Simulation summary

Formula	Symmetry	Case	Method	Result
Be₂GeSiN₄	I4̄	-	r2SCAN	bulk modulus B 223 GPa
Zn₃Ba₅O	P4/nmm	(001)-oriented surface	r2SCAN+rVV10	WF 2.63 eV
Ba2Zr7O16	P63/m	-	r2SCAN	heat of formation -3.62 eV per atom
HfZnAsN	R-3m	-	r2SCAN	mean atomic volume 15.7 Å^3/atom
Zr13N15	P-1	-	r2SCAN, for its lowest face	specific surface energy 1.41 J m-2; work function Φ 2.32 eV
Mo9Se11	P63/m	-	r2SCAN	ρ_calc 5.96 g cm⁻³; E_compound − E_competing phases 52 meV per atom; cohesive energy of the solid 4.49 eV per atom; density of states at the Fermi level 0.45 per eV per atom
VCuTl₂Se₄	C2	-	r2SCAN+rVV10	magnetic moment 0.00 μ_B/atom
Ni₂TcV₅	P4̄m2	-	r2SCAN	magnetic moment 0.26 μ_B/atom